Computed values

Within GGA-PBEsol, O at a vacancy of Al near Al on Zr's site in AlZr (space group Cmcm, orthorhombic) (remark: not checked against measurements; may not be converged with the cell's size; may depend on the cell's size) is found to have a formation energy relative to that of interstitial O next to a vacancy of Zr of -0.79 eV.